DFT results

## Tl2ReO3F3 (space group P3m1), start: r²SCAN
G0W0 from r2SCAN results
least direct gap by G0W0 from r2SCAN: 5.37 eV
excess of the least direct gap over the band gap by G0W0 from r2SCAN: 0.25 eV